First-principles data

formula  system  method  remark  isotropic hyperfine interaction with the oxygen-17 nucleus [MHz]  anisotropic ¹⁷O hyperfine coupling constant b (A∥ = a + 2b) [MHz]  atomic spin population (Voronoi partitioning) [electrons]  Ns↑ − Ns↓ in the atom's PAW sphere [electrons]  atomic p spin population ρp (PAW sphere) [electrons]
ferroelectric orthorhombic hafnium oxide  silicon–magnesium defect pair (Si_Hf–Mg_Hf), charge -3, spin 1/2, about C1 symmetry, nucleus: O with 1 Si at 1.68 Å and 2 Hf at 2.17 to 2.21 Å, 1.68 Å from the atom with the most spin  HSE  the electron may be partly the host's own  -69.6  -10.9  0.067  0.008  0.048